Simulation summary

Cs₃NiO₂(O₂)₂ (space group P-1, no. 2) was studied in r²SCAN+U, where its calculated least direct gap equals 0.73 eV.
Within DFT-HSE06, ordered AuI₀.₅Cl₀.₅ (space group Cmm2, no. 35) is found to have a calculated least direct gap of 2.71 eV.